Calculated properties

- C2MgN2Se2 in P21/c, at 3 GPa: HSE06+D3 longest center-to-vertex distance in the C coordination polyhedron 1.162 Å, ΔV/V -16.80 %
- C4H4GaI3N2 in P-1, no. 2, -2.4% biaxial strain parallel to (010): r2SCAN+D3(BJ) longest center-to-vertex distance in the C coordination polyhedron 1.083 Å